{"formula": "the reaction cyclo[C(CHC)CCCHCH]* → CCHCHC(C)CHC* on Ir(111)", "xc": "rev-vdW-DF2", "remark": "not checked against measurements", "reaction energy (each species adsorbed separately) [eV]": -0.96}
{"formula": "clean (110) facet of W", "case": "reaction [C4H7O]* + Mo(PhEt)2 → [C4H7O]Mo(PhEt)* + PhEt (Mo(PhEt)2 = bis(ethylbenzene)molybdenum) at a full inhibitor layer of butanal (bound by butanal → C4H7O* + ½ H2; 4.0 per nm²), 1.48 nm² cell", "xc": "optB88-vdW//r2SCAN+rVV10", "remark": "not checked against measurements; the separated products may be too high", "reaction energy (from the separated reactants to the separated products) [eV]": 1.23}
{"formula": "Co(TMEDA)Cl2* conversion to Co(TMEDA)Cl* by reaction with Al(C2H5)3* (by-product Al(C2H5)3Cl*) on the Al/Co-terminated CoAl(110) slab", "case": "tmeda: tetramethylethylenediamine", "xc": "rev-vdW-DF2", "remark": "this method puts whole depositions too far uphill", "reaction energy (each species adsorbed separately) [eV]": -0.57}
{"formula": "NH3* + O* → NH2* + OH* over Ru(0001) at an O precoverage of 7.9 per nm²", "case": "1.02 nm² cell", "xc": "rev-vdW-DF2", "remark": "not checked against measurements", "reaction energy (each species adsorbed separately) [eV]": 0.68}
{"formula": "decomposition of chemisorbed or physisorbed SiClF2 to surface-bound SiClF and F on Ni/Si-terminated NiSi(111)", "xc": "optB88-vdW//rev-vdW-DF2", "remark": "not checked against measurements", "reaction energy (each species adsorbed separately) [eV]": -0.32}
{"formula": "bare Cu(111)", "case": "reaction EtSH → SH* + C2H5* (EtSH = ethanethiol), 0.88 nm² cell", "xc": "r2SCAN+rVV10", "remark": "not checked against measurements", "reaction energy (from the separated reactants to the adsorbed products) [eV]": -1.15}
{"formula": "the reaction cyclo[CCCHCHCHCH]* → CHCHCHCHCC* on Mo/N-terminated β-Mo2N(001)", "xc": "optB88-vdW//rev-vdW-DF2", "remark": "not checked against measurements", "reaction energy (each species adsorbed separately) [eV]": 0.45}
{"formula": "reaction Ta(N(CH3)2)2* → Ta(CH3NCH2)(N(CH3)2)* + H* on Si-terminated TaSi2(10-12)", "xc": "RPBE//rev-vdW-DF2", "remark": "this method puts whole depositions too far uphill", "reaction energy (each species adsorbed separately) [eV]": 0.40}
{"formula": "CH3CCHC(CH2)O_ads → CH3CCHCCH2_ads + O_ads on silicon-terminated NiSi2(111)", "xc": "RPBE//rev-vdW-DF2", "remark": "not checked against measurements", "reaction energy (each species adsorbed separately) [eV]": 0.01}
{"formula": "reaction CH2C(CH)CH* → CH2C(C)CH* + H* on Ru/Si-terminated CsCl-type RuSi(110)", "xc": "rev-vdW-DF2", "remark": "not checked against measurements", "reaction energy (each species adsorbed separately) [eV]": 0.33}
{"formula": "the reaction Al(CH3)3Cl* + Rh(CO)2* → Al(CH3)2Cl* + Rh(CH3)(CO)2* on Rh(111)", "xc": "rev-vdW-DF2", "remark": "this method puts whole depositions too far uphill; a pose with a barely broken bond is lower", "reaction energy (each species adsorbed separately) [eV]": -1.16}
{"formula": "CHCHCHCC* → CHCHCH* + C2* on Si-terminated CoSi2(111)", "xc": "RPBE//rev-vdW-DF2", "remark": "not checked against measurements", "reaction energy (each species adsorbed separately) [eV]": 0.58}